Simulation summary

Task: estimate the optB88-vdW//r²SCAN+rVV10 result for the reaction AlMe2(OiPr) → AlMe(OiPr)* + Me* (AlMe2(OiPr) = isopropoxodimethylaluminium) at a full inhibitor layer of bis(dimethylamino)dimethylsilane (bound by SiMe2(NMe2)2 → SiC6H17N2* + ½ H2; 1.9 per nm²), less one molecule per cell, on bare (0001) face of ruthenium (supercell area of 1.57 nm²) (remark: not checked against measurements; from a constrained structure, not a true saddle).
Answer: apparent barrier (transition state vs. separated reactants) -1.90 eV and activation energy from the adsorbed state 0.15 eV

Task: estimate the rev-vdW-DF2//r²SCAN+rVV10 result for the reaction Mo(CO)6 → Mo(CO)5* + CO* at a full inhibitor layer of bis(dimethylamino)dimethylsilane (bound by SiMe2(NMe2)2 → SiC6H17N2* + ½ H2; 2.0 per nm²) on bare (110) face of molybdenum (supercell area of 1.54 nm²) (remark: not checked against measurements; from a constrained structure, not a true saddle; the inhibitors move aside, over an unknown barrier; the top may be a constrained point on the way into the layer).
Answer: apparent barrier (transition state vs. separated reactants) 0.55 eV and inhibitor-induced shift in transition-state energy (inhibited minus uninhibited surface, each at its best site) 5.17 eV

Q: What does rev-vdW-DF2//r²SCAN+rVV10 give for the reaction Ru(tmm)(CO)3 → Ru(tmm)(CO)2* + CO (Ru(tmm)(CO)3 = tricarbonyl(trimethylenemethane)ruthenium) at a full inhibitor layer of tris(dimethylamino)(methyl)silane (bound by SiMe(NMe2)3 + H* → SiC5H15N2* + C2H7N; 0.7 per nm²) on methylated amorphous SiO2 (a model of SiOCH), with 2.8 Si-CH3 and 1.4 OH per nm² (1.45 nm² cell) (remark: not checked against measurements; one patch of a glass that a learned potential made; the slab may have a lower form)?
A: The apparent barrier (transition state vs. separated reactants) is 1.45 eV, the activation energy from the adsorbed state is 1.94 eV, the inhibitor-induced shift in transition-state energy (inhibited minus uninhibited surface, each at its best site) is 0.24 eV, the reaction energy with the products still adsorbed, referenced to the separated reactants is 1.23 eV and the overall energy change of reaction from isolated reactants to isolated products is 1.45 eV.

Q: What does r²SCAN+rVV10 give for the reaction Mo(CO)6 → Mo(CO)5* + CO* at a full inhibitor layer of benzaldehyde (bound by benzaldehyde → C7H5O* + ½ H2; 2.0 per nm²) on bare W(110) (1.48 nm² cell) (remark: not checked against measurements; from a constrained structure, not a true saddle)?
A: The apparent barrier (transition state vs. separated reactants) is 0.12 eV, the activation energy from the adsorbed state is 0.80 eV and the inhibitor-induced shift in transition-state energy (inhibited minus uninhibited surface, each at its best site) is 5.72 eV.

Q: What does r²SCAN+rVV10 give for the reaction [C6H5S]* + MoO2Cl2 → Cl* + [C6H5S]MoO2Cl at a full inhibitor layer of benzenethiol (bound by PhSH + OH* → C6H5S* + H2O; 2.7 per nm²), less one molecule per cell, on amorphous Al2O3 with 7.2 OH per nm² (1.11 nm² cell) (remark: not checked against measurements; from a constrained structure, not a true saddle; one patch of a glass that a learned potential made; the slab has a lower form; the true top may be higher)?
A: The apparent barrier (transition state vs. separated reactants) is -0.58 eV and the activation energy from the adsorbed state is 0.76 eV.

Task: estimate the optB88-vdW//r²SCAN+rVV10 result for the reaction HfCp2Cl2 → Hf(C5H5)2Cl* + Cl* (HfCp2Cl2 = dichlorobis(cyclopentadienyl)hafnium) at a full inhibitor layer of acetylacetone (enol) (bound by Hacac → C5H7O2* + ½ H2; 2.7 per nm²), less one molecule per cell, on bare Cu(111) (1.48 nm² cell) (remark: not checked against measurements; a lower path may exist; the inhibitors move aside, over an unknown barrier).
Answer: apparent barrier (transition state vs. separated reactants) -0.34 eV, activation energy from the adsorbed state 0.84 eV and inhibitor-induced shift in transition-state energy (inhibited minus uninhibited surface, each at its best site) 0.00 eV

Q: What does rev-vdW-DF2//r²SCAN+rVV10 give for the reaction N-H* + HfCp2Cl2 → N-Hf(C5H5)2Cl* + HCl (HfCp2Cl2 = dichlorobis(cyclopentadienyl)hafnium) at a full inhibitor layer of acetylacetone (enol) (bound by Hacac + NH2* → C5H7O2* + NH3; 3.4 per nm²), less one molecule per cell, on non-crystalline Si₃N₄ with 4.3 surface NH₂ and 4.3 surface NH per square nanometer (supercell area of 1.16 nm²) (remark: not checked against measurements; from a constrained structure, not a true saddle; its edge-sharing tetrahedra may be unusually reactive; one patch of a glass that a learned potential made; the products lie above the transition state; the slab has a lower form)?
A: The apparent barrier (transition state vs. separated reactants) is 1.91 eV and the inhibitor-induced shift in transition-state energy (inhibited minus uninhibited surface, each at its best site) is 1.86 eV.

Q: What does HSE06-D3(BJ)//r²SCAN+rVV10 give for the reaction [C4H12NSi]* + Ru(tmm)(CO)3 → [C4H12NSi]Ru(tmm)(CO)2* + CO (Ru(tmm)(CO)3 = tricarbonyl(trimethylenemethane)ruthenium) at a full inhibitor layer of bis(dimethylamino)dimethylsilane (bound by SiMe2(NMe2)2 + H* → SiC4H12N* + C2H7N; 2.0 per nm²) on amorphous TiO₂ surface with an OH density of 4.1 nm⁻² (supercell area of 1.46 nm²) (remark: not checked against measurements; an unconfirmed saddle; one patch of a glass that a learned potential made)?
A: The apparent barrier (transition state vs. separated reactants) is 1.33 eV and the activation energy from the adsorbed state is 2.00 eV.

Q: What does ωB97M-V//r²SCAN+rVV10 give for the reaction O-H* + HfCp(NMe2)3 → O-Hf(C5H5)(NMe2)2* + HNMe2 (HfCp(NMe2)3 = (cyclopentadienyl)tris(dimethylamido)hafnium) at a full inhibitor layer of acetylacetone (enol) (bound by Hacac + OH* → C5H7O2* + H2O; 3.3 per nm²), less one molecule per cell, on amorphous HfO₂ surface with an OH density of 6.7 nm⁻² (supercell area of 1.19 nm²) (remark: not checked against measurements; a surface atom is drawn up, over an unknown barrier; an unconfirmed saddle; one patch of a glass that a learned potential made)?
A: The apparent barrier (transition state vs. separated reactants) is 0.84 eV, the activation energy from the adsorbed state is 1.67 eV and the inhibitor-induced shift in transition-state energy (inhibited minus uninhibited surface, each at its best site) is 2.65 eV.

Q: What does HSE06-D3(BJ)//r²SCAN+rVV10 give for the reaction [C4H9O3P]H* + HfCl4 → [C4H9O3P]HfCl3* + HCl at a full inhibitor layer of butylphosphonic acid (bound by BuPO3H2 + OH* → PC4H10O3* + H2O; 4.7 per nm²) on amorphous Ta₂O₅ surface with an OH density of 4.7 nm⁻² (supercell area of 1.27 nm²) (remark: not checked against measurements; one patch of a glass that a learned potential made; the slab has a lower form)?
A: The apparent barrier (transition state vs. separated reactants) is 0.39 eV, the activation energy from the adsorbed state is 0.97 eV and the overall energy change of reaction from isolated reactants to isolated products is -0.14 eV.

Task: estimate the rev-vdW-DF2//r²SCAN+rVV10 result for the reaction [C4H10O3P]H* + Hf(NMe2)4 → [C4H10O3P]Hf(NMe2)3* + HNMe2 (Hf(NMe2)4 = tetrakis(dimethylamido)hafnium) at a full inhibitor layer of butylphosphonic acid (bound by BuPO3H2 + OH* → PC4H10O3* + H2O; 4.5 per nm²) on hydroxylated m-ZrO₂(-111) surface (4.5 bridging OH/nm²) (supercell area of 1.33 nm²) (remark: not checked against measurements; an unconfirmed saddle; the reference layer relaxed to a lower form).
Answer: apparent barrier (transition state vs. separated reactants) -0.17 eV and activation energy from the adsorbed state 0.46 eV

Task: estimate the r²SCAN on r²SCAN+rVV10 geometries result for the reaction Si-N + H2O → Si-OH + H-N of one molecule with one Si-N bond in Si₄₄N₆₂H₂₆ model of a-SiN:H with 20% hydrogen content (one 1.74 Å bond, chosen for its low-lying saddle point, between the attacked Si (bonded to 4 N) and the leaving N (bonded to 1 H and 2 Si, at 115° and 124° to the bond)) (remark: barely checked against measurements; the glass is a bond-switching model; probably about 0.2 eV too low, to judge by coupled cluster on molecules; the attacked bond doesn't fully break).
Answer: saddle-point energy (isolated molecule + pristine glass taken as zero) 0.34 eV

Task: estimate the rev-vdW-DF2 on r²SCAN+rVV10 geometries result for the reaction Si-O + HF → Si-F + H-O of one molecule with one Si-O bond in Hf₂Si₂O₅N₂ glass (at one 1.64 Å bond picked for a low transition state and for a low product, with the attacked Si bonded to 3 O and 1 N, and the leaving O to 1 Si and 2 Hf at angles of 90° and 138° to the bond) (remark: barely checked against measurements; a learned potential made the glass; other bonds change too; probably about 0.2 eV too low, to judge by coupled cluster on molecules; the search is unsure in glasses with a metal; the attacked bond doesn't fully break).
Answer: saddle-point energy (isolated molecule + pristine glass taken as zero) -0.38 eV and Ea (from the molecule's lowest state next to the bond) 0.12 eV